First-principles data

- Sr2Cu6P5 [I4/mmm]: r²SCAN formation energy -0.5 eV atom⁻¹
- ScNi4Au [F-43m]: r²SCAN (remark: the magnetic order is undecided) magnetic moment per atom 0.2 μB/atom
- Mn5O8 [C2/m]: r2SCAN+U bulk modulus K 157 GPa
- MgFeIr [Imma]: r2SCAN+DMFT at 600 K with a fixed double counting DMFT magnetic-ion character of the band-edge states (lesser of the two edge values, 0 if there is no gap or a broad band defines it) 0.00 %
- LaHf3N4 [P6_3/mmc]: r²SCAN rigidity modulus 145.9 GPa, Young's modulus 357 GPa
- (1 0 5) Ti2Ni surface [I4/mmm], no spin: r²SCAN electron work function 4.0 eV
- Cu4TiS4 [I-42m]: r2SCAN+rVV10 bulk modulus K 89 GPa
- zircon-type HoCrO4: r2SCAN+U (remark: 4f moments left out) maximum magnetic moment on an individual atom 0.80 μ_B, spontaneous magnetization 0.15 T, energy gain of the FM state over the most stable alternative spin configuration 5 meV per magnetic atom
- CdZn4Se5 [I-4m2]: r2SCAN+rVV10 density ρ 5.43 g/cc, energy relative to the most stable decomposition products 9 meV/atom, cohesive energy per atom 2.96 eV atom⁻¹
- CaCd2O3 [Imm2]: r2SCAN+rVV10 formation energy -1.8 eV atom⁻¹
- Co2CuGe2 [P3m1], double counting: fixed, bands: pbesol, kelvin: 600: PBEsol+DMFT at 600 K with a fixed double counting DMFT magnetic-ion character of the band-edge states (lesser of the two edge values, 0 if there is no gap or a broad band defines it) 0.00 %
- Fe14CoAl [Cmmm]: PBEsol+DMFT at 600 K with a fixed double counting DMFT magnetic-ion character of the band-edge states (lesser of the two edge values, 0 if there is no gap or a broad band defines it) 0.00 %, site-averaged persistent magnetic moment μ_Fe in DMFT 1.83 μ_B